Calculated properties

- Ga7P4Sb3 (Cm, #8): r²SCAN0 computed largest energy gap near the Fermi level 0.882 eV, computed E_LUMO − E_HOMO 0.882 eV
- CsNiC2N2Br (I4/mmm, #139), neutral nitrogen vacancy defect, 28 atoms per supercell: DSH computed largest energy gap near the Fermi level 3.422 eV, computed E_LUMO − E_HOMO 3.422 eV, total magnetic moment per cell 5 μ_B, highest spin moment of any atom 1.809 μ_B
- ordered Sn0.25Ge0.5Si0.25Se2 (P2, #3): TASK computed largest energy gap near the Fermi level 2.563 eV, computed E_LUMO − E_HOMO 2.563 eV
- ordered Hg0.2Zn0.8S (I-4, #82), neutral zinc self-interstitial, 40 atoms per supercell: r²SCAN computed largest energy gap near the Fermi level 1.246 eV, computed E_LUMO − E_HOMO 0.842 eV
- NbCl2BrI (Immm, #71): HSE06+D3(BJ) computed largest energy gap near the Fermi level 1.964 eV, computed E_LUMO − E_HOMO 1.964 eV
- SrTcO3 (C2/m), Bi substituting for Tc, 1 in 6: TM (remark: doubtful) computed largest energy gap near the Fermi level 0.490 eV
- BaMgH4 (Cmcm), Ga substituting for Mg, 1 in 8: LDA computed largest energy gap near the Fermi level 1.438 eV, computed E_LUMO − E_HOMO 0.000 eV
- RbSbS2 (P-1): HLE17 computed largest energy gap near the Fermi level 2.320 eV, computed E_LUMO − E_HOMO 2.320 eV
- MgSnSi2O6, sheet: HSE computed largest energy gap near the Fermi level 4.573 eV, computed E_LUMO − E_HOMO 4.573 eV
- In4GaAl2P7 (Imm2, #44): LDA computed largest energy gap near the Fermi level 0.958 eV, computed E_LUMO − E_HOMO 0.958 eV
- RbI3 (Pnma, #62), sodium dopant on a rubidium site, 1 of 8 replaced: GW (G₀W₀@r²SCAN) computed largest energy gap near the Fermi level 3.715 eV, computed E_LUMO − E_HOMO 3.715 eV
- K2CrOF5 (Cmcm, #63): TM computed largest energy gap near the Fermi level 1.419 eV, computed E_LUMO − E_HOMO 1.419 eV